- wurtzite AlN (P63mc), Ta on Al's site, charge +1, spin 1/2, about Cs symmetry, nucleus: Al with 4 N at 1.87 to 1.89 Å, 3.22 Å from the atom with the most spin, mean of 2 alike: HSE06 (remark: the isotropic part lacks core polarization) a_iso(²⁷Al) 8.16 MHz, ²⁷Al anisotropic hyperfine constant b (A∥ = a + 2b) 0.94 MHz
- θ-Al2O3 (C2/m), F on O's site next to interstitial H, charge +1, spin 1/2, on the O site with 3 Al at a mean 1.83 Å, about C1 symmetry, nucleus: Al with 3 O at 1.73 to 1.77 Å, 1 F at 1.86 Å and 1 H at 1.98 Å, 1.98 Å from the atom with the most spin: r²SCAN on HSE06 geometries (remark: this charge is never the stable one; the isotropic part lacks core polarization) a_iso(²⁷Al) 53.4 MHz, ²⁷Al anisotropic hyperfine constant b (A∥ = a + 2b) 10.4 MHz